- monoclinic Sr2Ag2NpS5 (C2/m): DFT-r2SCAN electron effective mass 11.00 m_e